Calculated properties

We ran ωB97M-V/SMD//B3LYP-D4 on aqueous Ga-N scission with HF2⁻ as the etching species (Ga(OH)F(H2O)-NHGa(OH)2(H2O) cluster for GaN) (3 additional explicit water molecules, 1 M etchant, pathway in which the metal first binds the incoming group) (remark: this method missed its lab check; the metal has fewer neighbors than in many solids, so may react far more easily than its film; the metal may hold too few waters; ωB97M-V's barriers on metals are below measured ones; forms with a further bridge, which can be much lower, were left out) and found that its gas-phase electronic term ΔE‡_gas of the Gibbs energy of activation at 25 °C is 91.1 kJ/mol, its implicit solvation contribution to the free energy barrier at 25 °C is -15.2 kJ/mol, its zero-point vibrational energy (ZPVE) contribution to the Gibbs energy of activation at 25 °C is -7.7 kJ/mol, its thermal enthalpy correction to ΔG‡ (excluding ZPE) at 25 °C is -0.1 kJ/mol and its entropic contribution (−TΔS‡) to the Gibbs free energy of activation at 25 °C is -0.7 kJ/mol. We ran hybrid DFT (HSE06) on Mg on C's site next to O on C's site in C in Fd-3m (charge 0, spin 1, about Cs symmetry, nucleus: C with 3 C at 1.49 to 1.50 Å and 1 Mg at 2.01 Å, 4.31 Å from the atom with the most spin) (remark: the ground state is unsure) and found that its A_iso(¹³C) is 55.8 MHz, its b(¹³C) (where A∥ = a + 2b) is 25.6 MHz, its spin density integrated over the atom's Voronoi cell is 0.438 electrons, its s-projected spin magnetization within the atom's PAW sphere is 0.024 electrons and its net p-electron spin within the atom's projector augmented-wave sphere is 0.277 electrons. When Au at a Σ = 13 (320)[001] symmetric tilt GB in face-centred cubic Cu (Γ = 1/0.69 atoms/nm²) is calculated with DFT (r2SCAN) (remark: only its sign was checked against measurements), the change in ideal work of separation per segregant atom, Rice-Wang thermodynamic model, segregant remaining at its as-fractured site (negative if embrittling) is 0.05 eV and the solute-induced change in work of separation, without solute migration to a more stable surface site is 0.01 J/m². We ran optB88-vdW//rev-vdW-DF2 on Al(CH3)2 adsorbed on Al/Ni-terminated NiAl(110) precovered with 7.5 CH3 per nm² (0.94 nm² cell) (remark: the same calculation in rev-vdW-DF2 missed its lab check on clean surfaces; the layer rearranges into a higher form than its reference, and a lower one may exist; an adsorbed state may be short-lived; the layer has a lower arrangement that the search missed) and found that its formation energy E_f with respect to solid aluminum and gaseous CH4 and H2 is 0.80 eV and its ΔE_ads relative to the clean surface (positive = weaker adsorption) is 0.73 eV. When the reaction Ti-O + NH3 → Ti-NH2 + H-O of one molecule with one Ti-O bond in a-TiSi2O6 (at a typical 1.93 Å bond making Ti–O–Ti angles of 92° and 128°, target Ti bonded to 5 O, leaving O to 3 Ti) is calculated with r2SCAN on r2SCAN+rVV10 geometries (remark: the same calculation in r2SCAN+rVV10 missed its lab check on reaction energies; a learned potential made the glass; other bonds change too; the search is unsure in glasses with a metal), the energy of the product minus that of the free molecule plus the empty glass is 0.56 eV. When a Zn atom (bonded to 3 O; to 4 O without the defect; 1.90 Å from the defect) at an O vacancy with one H 3.8 Å away (charge -1; as H on metal; the missing O was bonded to 1 Ga and 2 Zn; the metals nearest to the vacant site are In at 1.6 Å, In at 1.8 Å, Zn at 1.9 Å, Zn at 3.5 Å and In at 3.6 Å) in a-InGaZnO (In:Ga:Zn = 5:1:3) is calculated with DFT (r2SCAN) (remark: such values missed their lab check; a learned potential made the glass; it may ionize in a larger cell; metals trap two of the electrons, and in HSE06 such forms are almost never as stable as charge +1), the ⁶⁷Zn NMR quadrupolar coupling parameter C_Q is 43.0 MHz and the asymmetry parameter η of the electric field gradient tensor is 0.57. When interstitial Ir in α-Al2O3 in R-3c (charge +2, spin 1/2, about Ci symmetry, nucleus: O with 4 Al at 1.88 to 2.08 Å and 1 Ir at 2.22 Å, 2.22 Å from the atom with the most spin, mean of 2 alike) is calculated with r2SCAN on HSE06 geometries, the ¹⁷O quadrupole coupling constant is 1.85 MHz and the spin density integrated over the atom's Voronoi cell is 0.158 electrons. When a C atom (in C2H6N; bonded to 3 H and N; one of 2 alike) of the adsorbed product of the step Ta(NMe2)5 → Ta(NMe2)4* + NMe2* on bare monoclinic HfO2(-111) (coverage 0.76 per nm²) is calculated with HSE06 ΔSCF on r2SCAN+rVV10 geometries (remark: not checked against measurements; the product may have lower forms), the C 1s XPS binding-energy shift relative to C bonded to 3 H and N in gas-phase pentakis(dimethylamino)tantalum is -0.60 eV. We ran G0W0@ωB97X-D3(BJ)//ωB97X-D3(BJ) on gaseous TeH(SMe) (name: hydrido(methanethiolato)tellurium) (remark: not checked against measurements) and found that its E_B of occupied level 2 (numbered from the HOMO, degenerate levels grouped) is 9.3 eV, its E_B of occupied level 3 (numbered from the HOMO, degenerate levels grouped) is 10.9 eV, its E_B of occupied level 4 (numbered from the HOMO, degenerate levels grouped) is 12.4 eV, its E_B of occupied level 5 (numbered from the HOMO, degenerate levels grouped) is 13.3 eV, its E_B of occupied level 6 (numbered from the HOMO, degenerate levels grouped) is 15.2 eV and its E_B of occupied level 7 (numbered from the HOMO, degenerate levels grouped) is 18.8 eV. We ran RPBE on a threefold-coordinated Si with two Si and one O neighbours and a dangling bond, near the SiO2/Si(001) interface (model 3) (0.7 Å into the Si from interface 2, total charge 0, reaction: Si-H + H′2 → Si-H′ + HH′) (remark: one path at one site in one model; the same calculation in HSE06 missed its lab check) and found that its activation energy of the forward reaction is 1.33 eV. We ran PBE0-D3(BJ) on r2SCAN+rVV10 geometries on the reaction Si-N + H2 → Si-H + H-N of one molecule with one Si-N bond in a-Hf2Si2O5N2 (at one 1.68 Å bond picked for a low transition state, with the attacked Si bonded to 2 O and 2 N, and the leaving N to 2 Si and 1 Hf at angles of 121° and 128° to the bond) (remark: a learned potential made the glass) and found that its calculated supercell bandgap at the Γ point prior to insertion of the molecule is 5.32 eV and its calculated zone-centre energy gap of the cell before the neighbouring molecule reacts is 5.39 eV. We ran optB88-vdW//rev-vdW-DF2 on the reaction Al(iPr-amd)* → Al* + iPr-amd* on Al-terminated Ni2Al3(10-11) (iPr-amd: N,N'-diisopropylacetamidinate) (remark: this method puts whole depositions too far uphill) and found that its ΔE_r (each adsorbed species calculated separately) is -0.61 eV. We ran TASK on interstitial O near the interface of HfO2/SiO2 on Si(001) (2.7 Å into the amorphous SiO2 from interface 2, the first interface of SiO2 with HfO2, bonded to 2 Si at charge -1, bonded to 2 Si at charge -2) (remark: one site in one model; its rebonding leaves an atom further out short of a bond; not converged with the cell's size; the same calculation in HSE06 missed its lab check) and found that its thermodynamic transition level ε(-1/-2) relative to the Si valence band maximum is 0.80 eV. When the P_{Si}–F_{i} center in 4H-silicon carbide in #186 (4H polytype, charge +1, spin 1/2, on the quasi-cubic site of Si, about C1 symmetry, nucleus: Si with 4 C at 1.83 to 1.88 Å, 1.83 Å from the atom with the most spin) is calculated with PBEsol on HSE06 geometries (remark: this charge is never the stable one; the isotropic part lacks core polarization), the isotropic ²⁹Si hyperfine parameter A_iso is 22.0 MHz and the silicon-29 dipolar hyperfine coupling constant (A∥ − A_iso)/2 is 0.29 MHz. We ran DFT (r2SCAN) on the (101)[010] symmetric tilt grain boundary in C11b MoSi2 (tensile test normal to the boundary, 0 K, zero in-plane strain, 30-site bicrystal, min. width 3.2 Å, GB separation 15 Å, 450 eV cutoff, strain defined on the clean bicrystal length) and found that its length of the Si–Si bond that lengthens most under the load, at the highest stress is 3.67 angstrom, its radius of the largest void at peak stress, measured to the nearest nucleus is 2.2 angstrom and its largest lateral relative displacement of neighbouring atom pairs at maximum stress is 0.1 angstrom. We ran r2SCAN ΔSCF on r2SCAN+rVV10 geometries on a Ti atom (in Cl3Ti; bonded to 3 Cl, and to 4 Al of the surface) of the adsorbed product of the step TiCl4 → TiCl3* + Cl* on bare Al(111) (coverage 0.91 per nm²) (remark: not checked against measurements; the product may have lower forms; less sure for a transition metal in a compound) and found that its work-function-corrected Ti 2p3/2 binding energy shift vs. Ti with 4 bonded Cl neighbours in TiCl4 vapour (Φ of the adsorbate-free surface added) is -7.05 eV, its titanium 2p3/2 chemical shift (initial-state part, relative to titanium bonded to 4 Cl in TiCl4 vapour, after adding the work function of the surface without adsorbates) is -2.39 eV and its final-state (FS) term of the Ti 2p3/2 CLS (ref. Ti bound to 4 Cl in TiCl4 gas, adsorbate-free surface WF added) is -4.66 eV. We ran r2SCAN on HSE06 geometries on Ni_{Al} in aluminum nitride (charge -2, spin 1/2, about Cs symmetry, nucleus: Al with 4 N at 1.88 to 1.89 Å, 5.06 Å from the atom with the most spin) and found that its ²⁷Al quadrupolar coupling constant is -0.40 MHz and its spin density integrated over the atom's Voronoi cell is 0.002 electrons. When Ga and Lu co-doped wurtzite AlN (8.33% and 8.33% of cation sites, respectively) (zero pressure, single Al40Ga4Lu4N48 SQS realization, uniform (no nucleation or domain walls) switching through the layered hexagonal structure) is calculated with DFT (r2SCAN) (remark: not checked against measurements), the polarization switching barrier is 245.2 meV per formula unit, the energy of the switched state relative to the initial state, with the dopant sites unchanged is 2.0 meV per formula unit and the P_sp (half the switching charge along c) is 129.0 μC/cm². We ran r2SCAN+rVV10 on RuO4 adsorbed on freestanding monolayer h-BN (adsorbed without dissociation, 0.74/nm²) and found that its net Bader charge of the adsorbate is -0.07 e and its shift in the local vacuum level above the surface upon adsorption is 0.09 eV. When the reaction SiH2(g) + H* → SiH3* (insertion in a surface bond) at a surface In atom on H-covered InN(0001) (H on three top atoms in four, 1.30 nm² cell) is calculated with r2SCAN+rVV10 (remark: not checked against measurements; a structure isn't fully relaxed; the path's product lies well above the lowest), the reaction energy from separated reactants to product is -2.17 eV. We ran DFT (r2SCAN) on a freestanding nanowire (growth direction [2-1-10], diameter 1.18 nm) of niobium disilicide in #180 (longitudinal transport at 300 K, one 36-atom Nb12Si24 unit per period, from projections onto atom-centered spheres) (remark: partly reconstructed from the ideal cut; magnetic here, unlike the bulk, perhaps spuriously; functionals differ widely on its moments; its moments gain little, and may vanish with more k-points) and found that its fraction of the ballistic conductance carried by undercoordinated atoms is 81.0 %. We ran r2SCAN+rVV10 on polar orthorhombic (Pca21) ZrO2 with uncompensated vacancies on 3.12% of the O sites (clamped to the polar phase's (001) plane at +2% biaxial strain, in its own lowest orientation, Zr32O62 cell) and found that its effective coordination number of zirconium is 6.4, its mean Zr bond length is 2.153 angstrom, its effective coordination number of oxygen is 3.3 and its mean O bond length is 2.153 angstrom. When a C dangling bond (backed by three Si, a C adatom over a second-layer C) with added Cl near the interface of SiO2 on the polar faces of 4H-SiC (depth 0.4 Å in a-SiO2 from interface 1, on Si-face 4H-SiC (0001)) is calculated with DFT (r2SCAN) (remark: one site in one model; one charge is only metastable; a lower structure may be missing; a nearby site is lower; a lower state of another sort isn't counted; the same calculation in HSE06 missed its lab check), the defect level (+1/0) above E_V of 4H-SiC is -0.15 eV. When Mg at the Σ5 (310)[001] symmetric tilt grain boundary in fcc Ir (solute coverage 1.07 atoms/nm²) is calculated with DFT (PBEsol) (remark: the same calculation in r2SCAN missed its lab check), the segregation energy at the most favorable segregation site, referenced to the lowest-energy bulk Ir site (negative means segregation is favorable) is -0.71 eV.